Calculated properties

At the Ziman's formula (on r2SCAN's electron-phonon coupling, with PBEsol's spin-orbit correction) level, Hf2As3Se (P4mm) (spin-orbit: if heavy) shows a phonon-limited TCR at 300 K (r2SCAN, including any SOC correction) of 0.361 % per K.
According to r²SCAN, SrMg3Te4 (P3m1) has a formation enthalpy of -1.22 eV/atom.
At the HSE06 level, Mg3SeS2 (Cc) shows a computed direct gap Eg^dir of 4.07 eV, a computed band gap with SOC of 4.01 eV, a ρ of 2.51 g cm⁻³ and an energy relative to the most stable decomposition products of 21 meV atom⁻¹.
According to HSE06, bismuth tribromide (R-3c) has a computed direct gap Eg^dir of 2.50 eV.
At the a photodiode's simulation (drift-diffusion, with HSE06's gap and AMSET on r2SCAN's bands) level, CaAs2O6 (Pnma) (wavelength: 193, thickness: 2000, diameter: 80, bias: 5, gap: HSE06, bands: semilocal) shows a photodiode 3 dB bandwidth of 5.89 GHz, a quantum efficiency at a wavelength of 193 nm of 100 %, a bandwidth-efficiency product of 5.89 GHz and a J_sat of 551.1 A/cm².
According to HSE06, SnTi2Ra3O9 (P-3m1) has a formation enthalpy of -2.76 eV/atom.
According to r²SCAN, NiCo2Ge6 (P-3m1) has a ρ of 7.64 g cm⁻³, an energy relative to the most stable decomposition products of 48 meV atom⁻¹, an energy of cohesion of 4.21 eV/atom and a D(EF) of 0.28 per eV per atom.
According to Boltzmann equation in r2SCAN+rVV10, RuFe3S8 (R-3) (temperature: 300) has a r²SCAN+rVV10 κl,avg at T = 300 K of 33.0 W/mK, a minimum over directions of the lattice thermal conductivity κl at 300 K from r2SCAN Boltzmann transport of 32.84 W/mK, a κL anisotropy (max/min) at 300 K from the r²SCAN phonon BTE of 1.00, an average phonon linewidth-to-frequency ratio at 300 K from the Boltzmann transport equation with r2SCAN of 0.20 % and a relative coherence contribution to the lattice thermal conductivity at 300 K (BTE, r2SCAN) of 1.00 %.
According to Boltzmann equation in r2SCAN, MgTiB2O6 (R-3) (temperature: 300) has a direction-averaged lattice contribution to the thermal conductivity at 300 K from Boltzmann transport theory at the r2SCAN level of 12.85 W/mK, a minimum over directions of the lattice thermal conductivity κl at 300 K from r2SCAN Boltzmann transport of 9.71 W/mK, a κL anisotropy (max/min) at 300 K from the r²SCAN phonon BTE of 1.49, an average phonon linewidth-to-frequency ratio at 300 K from the Boltzmann transport equation with r2SCAN of 1.01 % and a relative coherence contribution to the lattice thermal conductivity at 300 K (BTE, r2SCAN) of 2.68 %.
At the perturbation theory (r2SCAN) level, Ag2Al2Te3S (C2) shows an ε∞ used in AMSET of 7.1.
At the B3LYP level, Mg2LiBTe4 (I-42m) shows a high-frequency dielectric constant of 5.53, a lowest zone-center optical phonon frequency of 61 cm⁻¹ and a frequency of the highest optical mode at the Γ point (LO–TO splitting included) of 486 cm⁻¹.
According to r²SCAN, BeTbGeH (P4/nmm) has a phonon-limited resistivity at 300 K along the most conductive direction (r2SCAN) of 48.87 uOhm cm, a r2SCAN electrical resistivity anisotropy ratio (max/min) of 1.26, a phonon-limited resistivity at 77 K from the Ziman formula (r2SCAN) of 8.93 uOhm cm, a phonon-limited temperature coefficient of resistivity α (300 K) of 0.398 % per K, a Drude mean free time of electrons at 300 K from the r2SCAN functional of 17.1 fs and an intraband plasma energy at the r2SCAN level of 2.25 eV.